Computed values

PBE run on TiPN₃ (Amm2, #38), neutral v_N center (next to 1 P), 30 atoms/cell (remark: doubtful) finished: total spin moment per cell = 0.324 μ_B, maximum spin magnetic moment on a single atom = 0.075 μ_B
PBE run on Sn2ZrPtS4Se4, sheet finished: valence band maximum below the vacuum level = 6.2 eV
PBE run on In₃Ga₂AlP₆ (P3m1, #156), neutral Al_In center (site 3 of 3), 36-site supercell, all Δμ = 0 relative to the elemental phases (remark: doubtful: it includes the strain energy of another functional's geometry) finished: formation energy = -1.1 eV
PBE run on TiMoN(100) slab (I4̄m2, #119), film thickness 8.5 Å finished: electron work function = 3.7 eV
LDA run on Ge₃Si₃N₈ (Pm, #6), neutral v_Ge center (site 2 of 3), 28 atoms/cell finished: average outward relaxation of the first-neighbor shell around the defect = -0.019 angstrom, maximum host-atom displacement = 0.203 angstrom
LDA run on FePS₃, nanosheet finished: conduction band minimum below the vacuum level = 4.6 eV
PBEsol run on Sc₂InN₃ (Immm, #71), S_N center (site 1 of 2), +2.4% biaxial strain in the (001) plane (cubic {110}), 1 in 15 substituted finished: lattice parameter a = 3.297 angstrom, cell parameter along the b axis = 4.648 angstrom, lattice parameter c = 9.636 angstrom, average bond length at the dopant site (6 nearest neighbors) = 2.499 angstrom, relative change in volume per atom = 1.867 %
MACE-MPA-0 (machine-learned potential) run on InGaNSb (R3m, #160), Si_Ga center, 1-in-7 replacement finished: substitutional energy = -0.2 eV
SevenNet-0 (machine-learned potential) run on BeZnO₂(110) slab (I4̄2d, #122), film thickness 9.1 Å finished: E_surf = 1.0 J/m^2
PBEsol run on chalcopyrite ZnSnP₂ (I4̄2d, #122) finished: calculated maximum gap around the Fermi energy = 0.798 eV, calculated energy separation between the highest filled and lowest empty states = 0.798 eV; vs measured: band gap = 1.66 eV
PBEsol run on SrCd2Sb2 (P-3m1), (11-20) surface, 9.4 Å film finished: average distance from each atom to its closest neighbor = 2.924 angstrom, film thickness measured between the outermost atomic centers = 7.522 angstrom, shortest interatomic contact = 2.816 angstrom
PBEsol run on BaSrTi₂O₆ (Amm2, #38), In_Ti center, 1-in-6 replacement finished: substitutional energy = 6.9 eV